First-principles data

When Ga substituting for Hg in Cd₃HgS₄ (P4̄3m) (1 in 4) is calculated with r²SCAN, the calculated widest gap near the Fermi level is 1.075 eV and the calculated gap between filled and empty levels is 0.000 eV.